compound  case  method  remark  solution energy (taking up bixbyite Sc2O3 and giving off monoclinic HfO2) [eV per Sc]
polar o-phase (Pca21) HfO2 (001) film with 6 layers of metal ions and vacuum on both sides  polar axis c, 1×2 cell, with 2 × (OH⁻ added on the positive face and H⁺ added on the negative face), doped with 2 Sc for Hf and 1 O vacancy per 52 Å² cell, dopants in the middle layers  one-shot HSE06 on r²SCAN+rVV10 orbitals and geometries  not checked against measurements  0.011